{"formula": "Sc2AlGaN4", "sg": "P4/mmm", "case": "neutral Al-on-Ga antisite, 32-atom cell, from the pure elements", "xc": "LAK", "remark": "doubtful: it includes the strain energy of another functional's geometry", "formation energy [eV]": -1.9}
{"formula": "HgZnSeTe", "sg": "R3m", "case": "neutral Te-on-Se antisite, 28-atom cell, from the pure elements", "xc": "WC", "remark": "doubtful: it includes the strain energy of another functional's geometry", "formation energy [eV]": 0.5}
{"formula": "B32 LiGa", "case": "neutral antisite gallium on the lithium sublattice, 32-atom cell, Li-rich", "xc": "r2SCAN", "remark": "doubtful", "formation energy [eV]": 2.4}
{"formula": "ordered W0.75Mo0.25S1.5Se0.5", "sg": "P3m1, no. 156", "case": "neutral lithium interstitial, 36-atom cell, from the pure elements", "xc": "PET-MAD-S 1.6 (machine-learned potential)", "remark": "doubtful: it includes the strain energy of another functional's geometry", "formation energy [eV]": -1.2}
{"formula": "Nb2MoReS8", "sg": "Pmm2, no. 25", "case": "neutral niobium vacancy (site 2 of 2), 24-atom cell, from the pure elements", "xc": "PBE", "remark": "doubtful: it includes the strain energy of another functional's geometry", "formation energy [eV]": 7.2}
{"formula": "rocksalt LaSb", "case": "neutral lanthanum vacancy, 32-atom cell, La-rich", "xc": "PET-OMat-S (machine-learned potential)", "formation energy [eV]": 5.1}
{"formula": "YAl2N3", "sg": "P-3m1, no. 164", "case": "neutral yttrium vacancy, 24-atom cell, from the pure elements", "xc": "PBE", "formation energy [eV]": 6.1}
{"formula": "4H-Ge", "case": "neutral monovacancy (site 2 of 2), under -3% of biaxial strain in the (0001) plane, 32-atom cell, from the pure elements", "xc": "SevenNet-0 (machine-learned potential)", "formation energy [eV]": 0.9}
{"formula": "ordered Hf0.25Zr0.75O2", "sg": "P-4m2, no. 115", "case": "neutral zirconium vacancy (site 1 of 2), 48-atom cell, from the pure elements", "xc": "LDA", "remark": "doubtful: it includes the strain energy of another functional's geometry", "formation energy [eV]": 17.6}
{"formula": "TaSiC2", "sg": "P6_3mc, no. 186", "case": "neutral carbon vacancy (next to 3 Si and 1 Ta), 32-atom cell, from the pure elements", "xc": "PBE", "formation energy [eV]": 2.0}
{"formula": "Tl3AsSe3", "sg": "R3m, no. 160", "case": "neutral arsenic vacancy, 28-atom cell, from the pure elements", "xc": "PBE", "formation energy [eV]": 1.5}
{"formula": "Au5CuSn6", "sg": "R-3, no. 148", "case": "neutral nitrogen interstitial, 24-atom cell, from the pure elements", "xc": "PBEsol", "formation energy [eV]": 1.8}
{"formula": "Sb4SSe3I4", "sg": "Pm, no. 6", "case": "neutral selenium vacancy (site 2 of 3), 24-atom cell, from the pure elements", "xc": "PBE+D3(BJ)", "formation energy [eV]": 1.5}
{"formula": "L12 PdAu3", "case": "neutral gold vacancy, 32-atom cell, Au-rich", "xc": "PBE", "remark": "doubtful: it includes the strain energy of another functional's geometry", "formation energy [eV]": 0.6}
{"formula": "ordered Ge1.5Si1.5N4", "sg": "P-6, no. 174", "case": "neutral hydrogen interstitial, 28-atom cell, from the pure elements", "xc": "PET-OMat-S (machine-learned potential)", "formation energy [eV]": 1.0}
{"formula": "Zr2Pt3S3Se7", "sg": "P3m1, no. 156", "case": "neutral platinum vacancy (site 1 of 3), 45-atom cell, from the pure elements", "xc": "r2SCAN+D3(BJ)", "formation energy [eV]": 4.4}
{"formula": "ordered Li2CdSi0.5Ge0.5O4", "sg": "Pm, no. 6", "case": "neutral lithium vacancy (site 1 of 2), 32-atom cell, from the pure elements", "xc": "MACE-MPA-0+D3(BJ) (machine-learned potential)", "formation energy [eV]": 4.7}
{"formula": "AlIn2GaAs2Sb2", "sg": "Pmm2", "case": "neutral Al-on-In antisite, 32-atom cell, from the pure elements", "xc": "PBE", "remark": "doubtful: it includes the strain energy of another functional's geometry", "formation energy [eV]": -0.5}
{"formula": "AgInS2", "sg": "Fdd2", "case": "neutral Ag vacancy, under -1% of biaxial strain in the (110) plane, 32-atom cell, from the pure elements", "xc": "PET-MAD-S 1.6 (machine-learned potential)", "formation energy [eV]": 0.7}
{"formula": "ordered Ge0.75Si0.25", "sg": "R-3m, no. 166", "case": "neutral silicon vacancy, 32-atom cell, Ge-rich", "xc": "PBE", "remark": "doubtful", "formation energy [eV]": 2.0}
{"formula": "ordered W0.5Mo0.5SeTe", "sg": "P-6m2, no. 187", "case": "neutral lithium interstitial, 24-atom cell, from the pure elements", "xc": "PBE", "remark": "doubtful: it includes the strain energy of another functional's geometry", "formation energy [eV]": 0.0}
{"formula": "MoWSe4", "sg": "P-6m2", "case": "neutral H interstitial, 24-atom cell, from the pure elements", "xc": "PBE+D3(BJ)", "formation energy [eV]": 1.0}
{"formula": "LaY2LuO6", "sg": "P3m1, no. 156", "case": "neutral oxygen vacancy (next to 3 La, 6 O and 3 Y), 30-atom cell, from the pure elements", "xc": "PBE", "remark": "doubtful: it includes the strain energy of another functional's geometry", "formation energy [eV]": 6.4}
{"formula": "HfZrW4", "sg": "F-43m", "case": "neutral W vacancy, 24-atom cell, from the pure elements", "xc": "revPBE", "remark": "doubtful: it includes the strain energy of another functional's geometry", "formation energy [eV]": 4.0}